Calculated properties

When gaseous Rh(hfac)(CO)⁺ (doublet, cation of: carbonyl(hexafluoroacetylacetonato)rhodium) is calculated with ωB97X-D3(BJ), the ZPVE is 2.099 eV. When gaseous NiI(NH2) (name: amidoiodonickel) is calculated with ωB97X-D3(BJ), the ZPVE is 0.685 eV, the lowest harmonic vibrational frequency is 76 cm^-1 and the highest vibrational frequency in the harmonic approximation is 3657 cm^-1.